{"formula": "TeSe5", "sg": "C2", "case": "C2 order with 17% unlike pairs", "xc": "MS2", "remark": "doubtful: it includes the strain energy of another functional's geometry", "energy relative to the C2 order with 33% unlike pairs [meV/atom]": 2.530}